DFT results

[PBEsol] InGaSe2 (P4/mmm), (110) surface, 5.7 Å film: surface energy σ = 0.2 J m-2
[PBE] Sc₂InGa₂N₅ (Cm): formation enthalpy = -0.6 eV atom⁻¹